First-principles data

Formula & Case & Theory & Remark & Initial-state contribution to the Hf 4f core-level shift relative to the mean line position inside defect-free amorphous HfO$_{2}$ [eV] & Final-state shift ΔE$_{FS}$(Hf 4f) vs. the mean line inside a-HfO$_{2}$ without the defect [eV] \\
\hline
amorphous HfO2 on amorphous In2O3 & Hf atom (bonded to 6 O at 2.03 to 2.36 Å; 3.1 Å from the defect's centre; 0.5 Å into the amorphous HfO2 from the interface) at an O vacancy with added N (charge +4; spin moment 1 μB; 0.3 Å into the amorphous In2O3 from the interface) in a stack & PBEsol ΔSCF on HSE06 geometries & atoms' shifts narrowly missed their lab check; one small model of the interface; includes a wider rearrangement of the stack; atoms move off their sites; the frozen core made Hf's shifts 21% too large in test molecules & 0.57 & -0.10 \\